Relaxed structures from a DFT study of interstitial H near the interface of Al2O3 on In-terminated InAs(001)

They can include metastable forms and reference structures, such as a clean host or a free molecule. Learned potentials proposed many of the starting structures, and made any amorphous part.

A periodic cell (Al62As40H3In48O104, charge -1), relaxed in r2SCAN:
257
Lattice="12.2171 0 0 0 12.2171 0 -0.1269 -0.2775 28.9809" pbc="T T T"
In 3.293 5.376 0.038
In 2.658 0.224 0.333
In 11.901 9.281 0.369
In 6.214 2.909 0.575
In 8.997 6.139 0.596
In 6.297 8.77 0.578
In 9.082 11.983 0.612
As 1.384 4.176 1.448
As 4.43 7.3 1.635
As 1.489 10.58 1.775
As 10.742 1.316 1.906
As 4.429 1.48 1.858
As 10.768 7.501 1.945
As 7.435 10.598 2.023
As 7.59 4.535 2.066
In 0.116 5.84 3.242
In 3.025 8.952 3.242
In 2.894 3.017 3.339
In 9.208 2.922 3.386
In 5.944 6.021 3.45
In 9.141 9.03 3.389
In 0.031 12.049 3.455
In 5.917 12.163 3.472
As 1.522 7.447 4.822
As 1.511 1.418 4.928
As 7.589 1.423 4.878
As 4.447 4.453 4.929
As 10.737 4.459 4.869
As 7.567 7.53 4.892
As 4.464 10.495 4.877
As 10.655 10.545 4.928
In 6.041 2.923 6.419
In 9.123 5.964 6.368
In 12.18 8.951 6.394
In 6.069 9.054 6.438
In 3.005 12.064 6.439
In 9.096 12.086 6.425
In 12.173 2.914 6.454
In 2.994 6.006 6.486
As 7.587 4.457 7.918
As 10.631 7.456 7.942
As 1.462 10.526 7.921
As 4.547 1.367 7.954
As 10.619 1.398 7.953
As 1.471 4.44 7.981
As 4.581 7.504 7.976
As 7.579 10.575 7.979
In 3.057 9.074 9.449
In 12.149 12.056 9.444
In 3.006 2.894 9.475
In 9.086 2.932 9.473
In 6.08 5.941 9.515
In 12.109 5.908 9.508
In 9.099 8.993 9.467
In 6.072 12.102 9.539
As 1.53 7.469 10.873
As 1.442 1.377 10.988
As 4.557 4.367 11.026
As 7.601 7.468 11.044
As 10.634 10.539 10.973
As 7.587 1.448 11.064
As 10.596 4.378 11.087
As 4.52 10.593 11.054
In 2.989 5.943 12.438
In 0.055 9.01 12.37
In 9.142 -0.121 12.51
In 6.034 8.992 12.535
In 2.995 -0.044 12.561
In 12.112 2.796 12.593
In 9.125 5.966 12.622
In 6.048 2.904 12.677
As 10.859 7.488 13.913
As 1.466 4.408 14.001
As 4.417 7.479 13.99
As 1.445 10.576 13.991
As 7.523 10.639 13.969
As 10.694 1.209 14.237
As 4.493 1.362 14.249
As 7.508 4.517 14.234
In 9.255 9.139 15.173
In 8.813 2.573 15.398
In 3.208 3.251 15.549
In 0.034 5.937 15.54
In 2.955 9.141 15.537
In 5.781 5.959 15.688
H 8.245 7.722 15.718
In 5.922 11.852 15.746
In 12.05 11.647 15.752
O 7.239 1.306 16.044
O 4.75 10.059 16.197
O 11.035 9.873 16.299
O 4.029 4.972 16.547
O 10.913 5.101 16.766
O 1.405 6.683 17.045
O 6.388 7.504 17.03
O 1.199 0.082 17.291
O 3.767 7.677 17.297
Al 5.164 8.729 17.288
O 8.343 9.799 17.319
O 2.411 2.62 17.398
O 8.968 2.642 17.463
O 1.748 9.629 17.516
Al 3.047 6.051 17.58
O 9.771 7.711 17.63
Al 7.981 8.059 17.601
Al 9.819 5.936 17.747
Al 7.299 1.343 17.805
O 8.17 5.318 17.841
O 11.504 1.838 17.895
Al 10.758 9.182 17.883
O 6.046 0.07 17.988
Al 0.964 1.691 18
Al 1.362 8.067 18.161
Al 1.878 11.14 18.426
O 8.691 0.452 18.505
Al 8.255 3.766 18.597
O 5.769 9.618 18.645
Al 8.7 10.945 18.576
Al 10.011 1.745 18.761
O 6.768 2.777 18.774
O 10.462 10.653 18.845
Al 2.969 3.162 18.999
O 2.631 4.901 19.011
O 12.014 8.444 18.955
Al 5.134 11.222 19.021
O 3.457 11.444 18.951
O 5.52 5.11 19.447
O 7.636 7.679 19.371
O 10.034 5.883 19.493
O 2.338 7.404 19.456
O 1.637 2.167 19.679
O 9.253 3.055 19.909
Al 6.376 6.5 19.881
O 0.81 11.542 19.936
O 8.073 10.221 20.014
O 4.272 2.634 20.095
Al 5.83 3.533 20.066
Al 6.603 9.158 20.234
Al 11.215 11.504 20.196
O 10.627 0.922 20.366
O 0.206 6.138 20.395
O 5.286 7.826 20.357
Al 1.945 5.743 20.466
O 11.573 3.374 20.642
Al 11.09 5.005 20.573
Al 11.653 7.78 20.581
Al 3.579 7.931 20.586
Al 9.02 6.629 20.8
O 5.572 10.781 20.805
O 9.926 8.133 21.025
Al 0.909 2.844 21.135
O 7.43 6.054 21.253
O 2.995 9.451 21.268
Al 10.109 2.369 21.425
Al 1.543 -0.018 21.47
O 3.134 6.521 21.545
Al 8.969 9.723 21.48
O 3.308 0.109 21.605
Al 4.265 1.636 21.63
O 6.705 3.558 21.611
O 10.643 10.517 21.566
O 5.963 1.069 21.701
O 1.74 4.304 21.676
O 10.024 5.481 21.874
O 0.302 8.204 22.044
O 7.391 8.789 21.959
Al 4.102 10.69 21.975
O 0.834 1.435 22.191
Al 6.654 11.722 22.257
O 8.785 1.631 22.391
Al 1.619 9.352 22.439
O 8.32 11.132 22.429
O 0.843 10.939 22.494
Al 7.106 2.157 22.658
Al 7.069 5.105 22.708
O 3.826 2.663 22.924
Al 4.088 6.392 22.985
O 10.913 2.996 23.071
O 5.262 5.105 23.052
O 4.867 7.907 23.171
Al 11.418 10.771 23.164
O 5.425 10.938 23.204
Al 1.454 4.719 23.444
O -0.005 5.651 23.41
Al 6.567 8.148 23.394
Al 9.007 0.161 23.562
O 10.869 0.222 23.552
O 8.424 4.28 23.554
Al 10.341 4.88 23.576
O 3.066 10.578 23.613
Al 12.054 1.733 23.723
Al 11.804 7.452 23.746
O 2.164 8.366 23.755
O 7.195 0.554 23.857
O 7.201 6.576 23.948
Al 4.768 3.655 23.952
H 2.033 7.433 23.987
O 2.807 5.793 24.132
O 6.333 2.816 24.228
O 11.498 9.328 24.165
O 1.098 3.246 24.334
O 10.225 6.7 24.252
Al 4.352 11.433 24.457
O 6.576 9.05 24.989
O 4.532 0.799 25.074
Al 2.766 9.414 25.091
O 9.012 11.254 25.05
Al 8.293 3.637 25.188
O 0.574 0.999 25.284
Al 6.496 1.275 25.383
O 0.447 7.505 25.362
O 9.977 4.282 25.451
Al 7.499 10.484 25.528
O 4.395 4.423 25.56
Al 7.123 6.328 25.708
Al 3.616 6.112 25.837
O 4.291 10.266 25.779
O 8.176 2.019 25.93
Al 1.307 2.542 25.934
O 3.466 7.951 25.854
O 1.469 10.288 25.878
Al 10.171 6.782 25.989
Al 12.071 9.162 26.034
Al 5.151 8.504 26.139
O 7.141 4.599 26.173
O 6.457 11.754 26.232
O 5.495 6.744 26.275
Al 0.641 11.81 26.393
O 8.491 7.012 26.523
O 11.434 10.826 26.463
O 10.466 8.408 26.628
Al 4.097 1.379 26.691
O 5.663 2.202 26.817
O 2.753 2.364 26.808
Al 5.578 3.974 26.785
Al 9.745 10.918 26.777
Al 0.772 6.752 26.93
Al 10.887 4.122 26.955
O 11.425 5.836 26.995
O 8.225 9.921 26.996
O 0.192 3.251 27.067
O 2.339 5.859 27.113
Al 5.174 10.979 27.182
Al 8.79 1.737 27.593
O 9.563 0.18 27.667
O 0.623 8.327 27.713
Al 8.967 8.505 27.689
O 5.497 9.344 27.724
O 4.075 -0.044 27.78
O 10.072 2.89 27.948
O 0.945 0.371 27.975
H 9.32 5.121 28.083
O 5.027 4.255 28.419
O 9.981 9.885 28.672
In 11.975 2.05 28.833
O 7.628 1.443 28.866
O 8.005 7.718 28.973

A periodic cell (Al62As40H3In48O104, charge +1), relaxed in r2SCAN:
257
Lattice="12.2171 0 0 0 12.2171 0 -0.1269 -0.2775 28.9809" pbc="T T T"
In 3.225 5.456 0.011
In 2.643 0.156 0.297
In 6.246 8.796 0.499
In 11.922 8.989 0.526
In 8.898 6.132 0.569
In 6.089 3.025 0.655
In 9.255 11.793 0.668
As 1.351 4.203 1.463
As 4.409 7.325 1.63
As 4.353 1.468 1.846
As 1.426 10.566 1.78
As 10.709 1.334 1.925
As 7.38 10.607 1.994
As 7.521 4.584 2.142
As 10.591 7.397 2.093
In 2.977 8.963 3.213
In 2.832 2.999 3.333
In 0.046 5.798 3.265
In 9.127 2.922 3.384
In 9.019 9.034 3.423
In 5.862 12.162 3.435
In 5.877 6.065 3.49
In 0.008 12.055 3.46
As 1.484 7.435 4.804
As 7.533 1.402 4.875
As 4.391 4.444 4.929
As 10.69 4.405 4.898
As 4.431 10.487 4.868
As 10.605 10.543 4.913
As 1.471 1.416 4.954
As 7.497 7.537 4.96
In 6.004 2.928 6.403
In 9.095 5.955 6.36
In 12.145 8.949 6.362
In 2.98 12.056 6.425
In 9.057 12.077 6.414
In 12.132 2.889 6.481
In 2.945 5.999 6.477
In 6.011 9.073 6.467
As 4.524 1.362 7.949
As 7.564 4.445 7.91
As 10.609 7.453 7.931
As 1.432 10.517 7.902
As 10.574 1.374 7.963
As 1.431 4.437 7.99
As 4.532 7.498 7.975
As 7.55 10.579 7.993
In 3.027 9.078 9.437
In 12.119 12.037 9.43
In 2.987 2.896 9.46
In 9.059 2.925 9.469
In 6.062 5.947 9.485
In 12.088 5.921 9.512
In 9.091 8.998 9.456
In 6.05 12.113 9.541
As 1.509 7.487 10.867
As 1.422 1.365 10.962
As 4.541 4.381 10.994
As 7.589 7.468 11.02
As 10.629 10.522 10.979
As 4.499 10.594 11.047
As 7.579 1.439 11.067
As 10.579 4.371 11.079
In 2.985 5.964 12.406
In 0.07 9.03 12.395
In 2.951 -0.065 12.547
In 6.028 8.991 12.515
In 9.144 12.088 12.506
In 12.123 2.802 12.573
In 6.035 2.921 12.633
In 9.119 5.981 12.598
As 10.891 7.452 13.891
As 1.469 4.431 13.963
As 4.396 7.503 13.967
As 1.429 10.6 14.043
As 7.547 10.604 13.958
As 10.734 1.193 14.211
As 4.44 1.411 14.175
As 7.506 4.518 14.183
In 9.33 9.127 15.137
In 8.857 2.589 15.331
In 3.179 3.279 15.534
In 0.066 5.937 15.555
In 5.773 5.949 15.622
In 2.948 9.154 15.584
In 5.9 11.922 15.582
H 8.33 7.698 15.663
O 7.268 1.335 15.921
In 12.091 11.71 15.883
O 4.74 10.119 16.205
O 11.125 9.876 16.267
O 4.022 4.999 16.508
O 11.08 4.988 16.837
O 6.464 7.489 16.9
O 1.436 6.777 17.012
O 3.849 7.694 17.246
Al 5.257 8.719 17.177
O 1.432 0.089 17.322
O 8.619 9.67 17.332
O 8.997 2.614 17.399
O 2.365 2.681 17.375
Al 8.083 7.914 17.53
Al 3.068 6.112 17.556
O 9.885 7.595 17.56
O 1.828 9.649 17.56
Al 7.28 1.377 17.684
O 8.252 5.294 17.699
Al 9.927 5.845 17.741
O 5.925 0.182 17.779
O 11.496 1.564 17.806
Al 10.681 9.193 17.837
Al 0.975 1.669 17.994
Al 1.317 8.111 18.188
O 8.611 0.425 18.431
Al 8.275 3.763 18.521
O 5.973 9.625 18.47
Al 8.778 10.933 18.532
Al 1.966 11.122 18.508
Al 9.986 1.683 18.71
O 6.749 2.814 18.655
O 10.535 10.733 18.775
Al 5.268 11.19 18.796
Al 2.919 3.241 18.974
O 2.605 4.976 18.976
O 11.981 8.516 18.954
O 7.654 7.631 19.299
O 3.574 11.175 19.255
O 5.526 5.154 19.376
O 2.352 7.47 19.45
O 9.987 5.8 19.498
O 1.593 2.22 19.648
O 9.203 2.986 19.838
Al 6.354 6.535 19.876
O 8.174 10.157 19.929
O 0.835 11.599 19.9
O 4.237 2.715 20.048
Al 5.827 3.563 19.975
Al 6.683 9.162 20.124
Al 11.231 11.519 20.174
O 10.615 0.932 20.338
O 5.28 7.917 20.274
Al 1.934 5.81 20.449
O 0.199 6.242 20.406
O 11.523 3.43 20.557
Al 11.117 5.084 20.615
Al 11.68 7.909 20.626
Al 3.575 7.984 20.617
O 5.763 10.886 20.557
Al 9.024 6.636 20.781
O 9.923 8.144 20.999
Al 0.84 2.9 21.096
O 7.42 6.082 21.231
Al 4.079 10.926 21.227
O 3.009 9.5 21.334
Al 10.063 2.397 21.374
Al 1.452 0.076 21.459
O 3.196 0.258 21.516
O 6.701 3.574 21.523
O 3.17 6.527 21.517
Al 8.952 9.724 21.451
O 10.6 10.54 21.535
O 5.865 1.103 21.631
Al 4.203 1.753 21.606
O 1.708 4.336 21.628
O 10.038 5.541 21.906
O 7.364 8.788 21.886
O 0.34 8.353 22.054
O 0.762 1.512 22.168
Al 6.515 11.713 22.216
O 8.724 1.654 22.347
O 8.218 11.137 22.333
O 0.768 11.02 22.416
Al 7.035 2.157 22.56
Al 1.702 9.482 22.608
Al 7.09 5.117 22.676
O 5.029 10.966 22.834
O 3.762 2.744 22.924
O 10.883 3.03 22.999
O 5.304 5.085 23.022
Al 4.126 6.348 22.951
Al 11.388 10.812 23.116
O 4.853 7.867 23.198
Al 6.562 8.133 23.335
Al 8.916 0.175 23.435
Al 1.492 4.688 23.426
O 0.113 5.718 23.43
O 10.792 0.248 23.509
O 8.418 4.295 23.523
Al 10.32 4.918 23.597
Al 11.987 1.76 23.704
O 7.062 0.481 23.757
Al 12.006 7.481 23.815
Al 4.786 3.661 23.942
O 7.244 6.593 23.913
H 2.199 7.29 23.933
O 1.912 8.227 23.877
O 2.619 10.49 23.878
O 2.852 5.771 24.096
O 6.332 2.783 24.154
O 11.51 9.397 24.184
O 1.04 3.233 24.318
O 10.355 6.734 24.306
Al 4.099 11.302 24.252
O 6.568 9.084 24.894
O 8.901 11.327 24.937
O 4.445 0.627 24.978
Al 8.265 3.584 25.131
O 0.519 0.966 25.28
Al 6.44 1.211 25.309
Al 2.577 9.306 25.268
O 9.975 4.179 25.379
O 4.418 4.405 25.534
Al 7.461 10.457 25.516
O 0.38 7.591 25.631
Al 7.187 6.33 25.686
O 4.26 10.181 25.662
Al 3.637 6.058 25.823
O 8.134 1.964 25.883
Al 1.267 2.514 25.91
O 3.423 7.879 25.91
Al 10.268 6.838 26.041
Al 5.121 8.486 26.032
Al 11.906 9.273 25.963
O 7.147 4.578 26.142
O 5.531 6.75 26.19
O 1.336 10.168 26.225
O 6.449 11.733 26.221
O 11.293 10.936 26.407
O 8.561 7.073 26.478
Al 0.574 11.829 26.469
Al 4.032 1.3 26.565
Al 9.622 11.198 26.564
O 5.575 2.152 26.667
O 2.713 2.3 26.754
Al 5.578 3.919 26.763
Al 10.857 4.056 26.889
O 10.609 8.39 26.875
O 8.371 9.962 26.929
O 2.349 5.69 27.038
O 11.384 5.742 26.994
O 0.163 3.197 27.068
Al 0.767 6.615 27.081
Al 5.099 10.953 27.053
Al 8.668 1.796 27.616
O 5.511 9.342 27.62
O 3.978 -0.109 27.692
O 9.423 0.211 27.742
Al 9.03 8.575 27.773
O 10.026 2.887 27.928
O 0.864 0.387 28.044
H 9.164 5.092 28.069
O 4.965 4.248 28.377
O 0.903 7.594 28.474
O 7.467 1.688 28.828
In 11.91 2.093 28.855
O 7.942 7.724 28.925
O 9.993 9.707 28.957

A periodic cell (Al62As40H3In48O104, charge +1), relaxed in r2SCAN:
257
Lattice="12.2171 0 0 0 12.2171 0 -0.1269 -0.2775 28.9809" pbc="T T T"
In 3.231 5.451 0.023
In 2.657 0.255 0.257
In 6.333 8.765 0.45
In 9.036 6.179 0.588
In 11.989 8.942 0.625
In 9.392 11.697 0.731
In 6.053 3.208 0.805
As 1.405 4.248 1.551
As 4.479 7.324 1.622
As 1.494 10.61 1.755
As 10.732 1.377 1.905
As 4.429 1.458 1.865
As 7.421 10.586 1.993
As 7.677 4.628 2.191
As 10.604 7.452 2.228
In 3.037 8.976 3.186
In 0.09 5.833 3.317
In 2.891 2.979 3.367
In 0.04 12.075 3.438
In 9.193 2.89 3.473
In 5.939 6.091 3.495
In 9.013 9.071 3.521
In 5.917 12.14 3.463
As 1.544 7.472 4.817
As 7.553 1.4 4.915
As 10.741 4.416 4.939
As 4.447 4.459 4.927
As 4.46 10.484 4.881
As 10.646 10.585 4.935
As 1.497 1.412 4.964
As 7.513 7.542 5.021
In 6.02 2.935 6.43
In 9.125 5.952 6.392
In 12.178 8.965 6.368
In 3 12.048 6.434
In 12.175 2.89 6.511
In 2.989 6.009 6.478
In 6.017 9.078 6.509
In 9.091 12.089 6.454
As 7.582 4.448 7.929
As 10.637 7.467 7.936
As 1.452 10.521 7.919
As 4.533 1.362 7.956
As 10.603 1.386 7.989
As 1.469 4.452 7.997
As 4.546 7.498 8.007
As 7.57 10.585 8.012
In 12.134 12.033 9.449
In 2.998 2.892 9.473
In 9.074 2.929 9.485
In 6.078 5.942 9.509
In 12.11 5.928 9.516
In 9.103 8.991 9.47
In 3.029 9.072 9.46
In 6.054 12.112 9.553
As 1.51 7.489 10.891
As 1.429 1.366 10.971
As 4.548 4.375 11.004
As 7.601 7.466 11.036
As 10.637 10.516 10.987
As 7.582 1.443 11.065
As 10.594 4.38 11.077
As 4.5 10.592 11.054
In 2.986 5.951 12.415
In 0.07 9.031 12.421
In 6.023 8.986 12.521
In 9.139 12.084 12.495
In 2.938 -0.083 12.557
In 12.118 2.8 12.575
In 6.029 2.905 12.639
In 9.131 5.971 12.609
As 10.89 7.446 13.906
As 7.526 10.62 13.944
As 1.474 4.408 13.964
As 4.389 7.498 13.968
As 1.398 10.619 14.069
As 10.711 1.197 14.196
As 4.44 1.382 14.175
As 7.501 4.505 14.176
In 9.289 9.118 15.106
In 8.816 2.558 15.326
In 3.176 3.237 15.535
In 0.066 5.908 15.551
In 5.771 5.933 15.611
H 8.248 7.713 15.602
In 2.925 9.147 15.574
In 5.866 11.881 15.605
O 7.231 1.3 15.934
In 12.035 11.745 15.911
O 11.069 9.904 16.233
O 4.721 10.084 16.205
O 4.033 4.96 16.479
O 11.036 4.952 16.787
O 6.431 7.467 16.908
O 1.441 6.712 17.011
O 3.819 7.656 17.249
Al 5.219 8.692 17.202
O 1.426 0.039 17.333
O 8.586 9.654 17.325
O 2.359 2.632 17.372
O 8.99 2.595 17.383
Al 3.077 6.052 17.536
O 9.836 7.569 17.48
Al 8.045 7.911 17.518
O 1.825 9.606 17.548
Al 7.237 1.329 17.695
O 11.481 1.484 17.744
O 8.216 5.255 17.689
Al 9.884 5.818 17.683
O 5.884 0.142 17.813
Al 10.648 9.167 17.781
Al 0.963 1.621 17.98
Al 1.352 8.057 18.177
O 8.599 0.396 18.405
Al 8.237 3.725 18.506
O 5.954 9.61 18.476
Al 8.749 10.903 18.535
Al 1.936 11.065 18.521
O 6.716 2.773 18.642
Al 9.971 1.655 18.67
O 11.963 8.45 18.84
O 10.504 10.671 18.785
O 2.594 4.924 18.943
Al 5.236 11.156 18.851
Al 2.892 3.186 18.986
O 5.499 5.114 19.337
O 7.639 7.599 19.284
O 3.534 11.101 19.286
O 9.998 5.824 19.439
O 2.342 7.441 19.489
O 1.548 2.167 19.629
O 9.185 2.961 19.813
Al 6.321 6.497 19.849
O 8.117 10.171 19.939
O 0.797 11.542 19.912
Al 5.785 3.528 19.961
O 4.197 2.679 20.083
Al 6.65 9.127 20.134
O 5.254 7.88 20.234
Al 11.198 11.485 20.17
O 10.603 0.91 20.291
Al 1.94 5.753 20.419
O 0.203 6.207 20.38
O 11.496 3.408 20.518
Al 11.6 7.857 20.475
Al 11.098 5.065 20.554
O 5.693 10.805 20.616
Al 8.983 6.649 20.707
Al 3.571 7.915 20.698
O 9.87 8.169 20.876
Al 0.797 2.85 21.079
O 7.406 6.038 21.186
Al 10.039 2.353 21.338
Al 3.99 10.853 21.252
O 2.931 9.416 21.4
Al 8.924 9.717 21.446
Al 1.427 0.034 21.463
O 3.162 0.229 21.51
O 6.698 3.533 21.474
O 3.205 6.385 21.488
O 5.829 1.033 21.614
O 1.718 4.255 21.589
O 10.564 10.573 21.572
Al 4.181 1.714 21.667
O 10.063 5.604 21.847
O 0.132 8.393 21.933
O 7.354 8.732 21.86
O 0.722 1.472 22.164
O 8.7 1.596 22.301
Al 6.405 11.637 22.276
O 8.14 11.067 22.382
Al 7.01 2.106 22.491
O 0.844 10.982 22.475
Al 7.105 5.085 22.644
Al 1.588 9.31 22.685
O 10.855 2.991 22.947
O 4.877 10.903 22.892
O 3.87 2.71 23.016
Al 4.101 6.24 22.967
O 5.355 5.044 23.063
O 4.843 7.78 23.068
Al 11.427 10.848 23.129
O 0.025 5.479 23.344
Al 6.534 8.079 23.299
Al 8.898 0.141 23.4
O 8.509 4.319 23.411
Al 1.54 4.593 23.399
Al 12.025 7.283 23.403
O 10.776 0.257 23.503
Al 10.384 4.827 23.492
O 1.582 7.666 23.528
O 6.997 0.452 23.724
Al 11.961 1.766 23.727
O 7.271 6.58 23.901
O 6.495 2.813 24.105
Al 4.876 3.647 24.058
O 2.943 5.504 24.136
O 2.494 9.953 24.065
O 10.484 6.899 24.183
O 1.034 3.174 24.299
H 2.139 7.389 24.261
O 11.644 9.541 24.259
Al 3.844 11.044 24.3
O 6.519 9.084 24.841
O 3.772 0.4 24.91
Al 8.302 3.604 25.003
O 8.845 11.396 24.964
Al 6.622 1.211 25.284
O 10.022 4.245 25.31
O 0.336 1.096 25.399
Al 7.435 10.432 25.489
O 4.634 4.359 25.684
Al 7.225 6.308 25.677
O 3.487 7.764 25.711
Al 2.395 9.211 25.7
O 8.26 1.957 25.762
O 4.16 10.096 25.809
Al 1.236 2.59 25.949
Al 3.773 5.941 25.858
Al 10.313 6.934 25.892
Al 5.125 8.471 26.01
Al 11.936 9.489 26.017
O 7.264 4.568 26.094
O 0.952 8.113 26.055
O 6.375 11.719 26.123
O 5.45 2.01 26.343
O 5.617 6.776 26.253
Al 3.882 1.218 26.41
O 8.633 7.098 26.402
O 1.341 10.504 26.443
Al 0.463 -0.189 26.62
O 11.182 11.102 26.563
Al 9.493 11.364 26.62
O 11.563 5.895 26.695
O 2.65 2.284 26.828
Al 10.91 4.212 26.831
O 10.689 8.434 26.777
Al 5.841 3.689 26.937
O 8.369 9.984 26.923
O 0.228 3.409 27.118
O 2.448 5.747 27.08
Al 5.076 10.956 27.063
Al 0.9 6.722 27.171
Al 8.626 2.023 27.535
O 5.56 9.345 27.621
O 4.013 -0.068 27.724
Al 9.105 8.582 27.692
O 10.089 2.943 27.848
O 9.021 0.313 27.851
O 7.147 2.753 28.118
H 9.661 5.265 28.14
O 0.78 0.565 28.196
O 4.912 4.192 28.42
O 0.88 7.27 28.796
In 11.952 2.315 28.912
O 8.038 7.706 28.862
O 10.08 9.664 28.928
